[HSE06] C28H32Cl2MnN8O2 (space group P-1): computed band-gap energy = 3.89 eV
[HSE06] PbP7 (space group P21/c): computed band-gap energy = 1.34 eV
[r2SCAN] ScIn2Ga (space group P4/mmm): computed band-gap energy = 0.00 eV
[HSE06] CaInUCl6 (space group P-31c): computed band-gap energy = 3.06 eV
[r2SCAN] PtAgZn6 (space group P-6m2): computed band-gap energy = 0.00 eV
[r2SCAN] MgIr2B2 (space group I4/mmm): computed band-gap energy = 0.00 eV
[GW (G₀W₀@r2SCAN)] rutile MgF2 (space group P42/mnm): computed band-gap energy = 12.57 eV; vs observed: band gap = 12.0 eV
[HSE06] Li6NI2Br (space group I4/m): computed band-gap energy = 3.54 eV